DFT results

1. individual Ta adatom on Cu(100) at +3% (tensile) in-plane biaxial strain: transition-state theory on PBEsol with r2SCAN+rVV10's prefactor (remark: not checked against measurements; the adatom is metastable, as it's lower once it enters or rearranges the surface; functionals disagree on its spin) rate per path of hopping in the easiest direction (25 °C) 0.031 s⁻¹, rate per path of hopping in the easiest direction (100 °C) 19 s⁻¹, rate per path of hopping in the easiest direction (250 °C) 29000 s⁻¹, rate per path of hopping in the easiest direction (400 °C) 1.7e+06 s⁻¹